When MoOCl4 adsorbed on a full inhibitor layer of butylphosphonic acid (bound by BuPO3H2 + OH* → PC4H10O3* + H2O; 3.4 per nm²), less one molecule per cell, on amorphous SiO2 with 4.1 OH per nm² (1.45 nm² cell) is calculated with transition-state theory on HSE06-D3(BJ)//r2SCAN+rVV10 (remark: not checked against measurements; one patch of a glass that a learned potential made; the slab has a lower form; with estimated vibrations), the Arrhenius activation energy of molecular desorption (400 °C) is 1.53 eV, the log10 of the rate constant of molecular desorption in s⁻¹ (250 °C) is 3.3, the log10 of the rate constant of molecular desorption in s⁻¹ (400 °C) is 6.6 and the log10 of the rate constant of molecular desorption in s⁻¹ (550 °C) is 8.7.